Computed values

At the r2SCAN level, RhAu$_{2}$Zn$_{8}$ (space group C2/m) shows a permittivity at 633 nm (ε1) of -17 and a permittivity at 633 nm (ε2) of 16.

At the r2SCAN level, MgRu2Sn (space group P4/mmm) shows a field gradient Vzz (Mg) of -0.47 ×10²¹ V/m², a field gradient's asymmetry (Mg) of 0.00, a quadrupole coupling size (Mg) of 2.24 MHz, a highest NQR line (Mg) of 0.673 MHz, a field gradient Vzz (Ru) of -1.07 ×10²¹ V/m² and a field gradient's asymmetry (Ru) of 0.36.